Computed values

ωB97M-V/SMD//B3LYP-D4 with no outer waters run on [Zn(S2O3)(H2O)5] in aqueous solution, octahedral, singlet, ligand bound by 1 S; ligand, in any protonation state: thiosulfate finished: WBI(Zn–S_ligand) = 0.26, lowest Zn–O(H2O) WBI = 0.09, max. WBI(Zn–OH2) = 0.10